Simulation summary

Fe₂PtPd (space group Pmmm); EAM (force field); atomic volume: 13.0 A^3/atom